{"formula": "INT2 for Zr–O cleavage by H3PO4 in the ZrO2 cluster model Zr(OH)3-OZr(OH)3 in aqueous solution", "case": "2 further explicit waters, etchant at 1 mol/L, a path on which the metal first binds the new group; at this point: with the bond whole and a new group other than water on the metal", "xc": "B3LYP-D4/C-PCM", "Zr-O distance (bond to the leaving group) [Å]": 2.111}
{"formula": "third transition state in the aqueous cleavage of the Zr-O bond of ZrF3-OSi(OH)3 (a cluster model of a silicate of Zr) by HF2⁻", "case": "3 further explicit waters, etchant at 1 mol/L, a path on which the metal first binds the new group; at this point: H transfer", "xc": "B3LYP-D4/C-PCM", "Zr-O distance (bond to the leaving group) [Å]": 2.239, "magnitude of the imaginary frequency [cm-1]": 317}